Simulation summary

compound; symmetry; case; functional; remark; result
amorphous ZrO2 on amorphous Al2O3; -; "Zr atom (bonded to 5 O at 2.05 to 2.42 Å; 2.4 Å from the defect's centre; 2.0 Å into the amorphous ZrO2 from the interface) at an O vacancy (charge +1; spin moment 1 μB; 3.1 Å into the amorphous ZrO2 from the interface) in a stack"; HSE06 ΔSCF; "atoms' shifts narrowly missed their lab check; one small model of the interface; the mean of any spin-split line; includes a wider rearrangement of the stack"; ΔE_B(Zr 3d) referenced to the average line position inside the a-ZrO2 layer without the defect -0.76 eV
amorphous ZrO2 film on amorphous SiO2; -; "Zr atom (bonded to 6 O at 1.97 to 2.38 Å; 2.8 Å into the amorphous ZrO2 from the interface) in a stack"; r2SCAN ΔSCF on HSE06 geometries; "atoms' shifts narrowly missed their lab check; one small model of the interface"; Zr 3d CLS vs. mean BE inside a-ZrO2 0.20 eV
HfZrO4; Pc; fluorine–nitrogen complex (F_{O}–N_{O}), polar orthorhombic phase, Hf and Zr in alternate (001) planes, charge +2, on the O site with 2 Hf at 2.04 to 2.13 Å and 1 Zr at 2.17 Å and the O site with 2 Zr at 2.04 to 2.16 Å and 1 Hf at 2.13 Å, atom: Zr with 5 O at 2.04 to 2.12 Å, 1 N at 2.17 Å and 1 F at 2.38 Å, 2.2 Å from the defect; HSE06 ΔSCF on r2SCAN geometries; such values missed their lab check, which had only other elements; Zr 3d core-level shift relative to the perfect crystal 0.11 eV
monoclinic ZrO2; P21/c; Rh on Zr's site, charge -1, atom: Zr with 7 O at 2.06 to 2.30 Å, 3.6 Å from the defect; PBEsol ΔSCF on r2SCAN geometries; such values missed their lab check, which had only other elements; Zr 3d core-level shift relative to the perfect crystal -0.41 eV
amorphous SiO2 with an orthorhombic Hf0.5Zr0.5O2(100) overlayer; -; "Zr atom (bonded to 6 O at 2.04 to 2.36 Å; 2.1 Å from the defect's centre; 6.3 Å into the orthorhombic Hf0.5Zr0.5O2 from the interface) at an O vacancy (charge 0; 5.7 Å into the orthorhombic Hf0.5Zr0.5O2 from the interface) in a stack"; PBEsol ΔSCF on HSE06 geometries; "atoms' shifts narrowly missed their lab check; one small model of the interface; the alloy is an ordered stand-in"; "core-level Zr 3d binding-energy shift (relative to the mean line inside the orthorhombic Hf0.5Zr0.5O2 without the defect) -0.76 eV; initial-state part of the Zr 3d shift (relative to the mean line inside the orthorhombic Hf0.5Zr0.5O2 without the defect) -0.19 eV; final-state binding-energy shift ΔE_final of Zr 3d w.r.t. the interior average of defect-free o-phase Hf0.5Zr0.5O2 -0.57 eV"
TiN(001)/m-ZrO2(010)/TiN(001) stack with 5.5 extra O atoms per nm²; -; "Zr atom (bonded to 6 O at 2.00 to 2.46 Å and 1 Cl at 2.47 Å; bonded to the added Cl; 3.4 Å into the monoclinic ZrO2(010) from the electrode's outer plane) at Cl on O's site (2.1 Å into the monoclinic ZrO2(010) from the electrode's outer plane) in a stack"; PBEsol ΔSCF on r2SCAN geometries; "atoms' shifts narrowly missed their lab check; one small model of the interface; a final state screened by an electron from the metal, up to 1 eV under the poorly screened one; the shift's zero is unsure by a few tenths of an eV"; "Zr 3d binding energy shift referenced to the average in defect-free monoclinic ZrO2(010) at 3–5.5 Å from the metal -0.07 eV; Zr 3d binding-energy shift excluding final-state screening, referenced to the average 3 to 5.5 Å from the metal in monoclinic ZrO2(010) without the defect 0.17 eV; final-state term of ΔE_B(Zr 3d) relative to the mean E_B at 3–5.5 Å from the metal in defect-free monoclinic ZrO2(010) -0.24 eV"
ZrO2/SiO2 on Si(001); -; "Zr atom (bonded to 7 O at 2.03 to 2.42 Å; 5.1 Å into the amorphous ZrO2 from the SiO2/ZrO2 interface nearest the channel's lower face) in a stack"; r2SCAN ΔSCF on HSE06 geometries; "atoms' shifts narrowly missed their lab check; one small model of the interface; a final state kept from drawing electrons into an empty level"; Zr 3d CLS vs. mean BE inside a-ZrO2 0.01 eV
α-quartz SiO2; P3221; Zr on Si's site next to interstitial H, charge +1, atom: Zr with 4 O at 1.91 to 2.13 Å, part of the defect; PBEsol ΔSCF on r2SCAN geometries; such values missed their lab check, which had only other elements; Zr 3d core-level shift with respect to Zr_Si in the 0 charge state 1.54 eV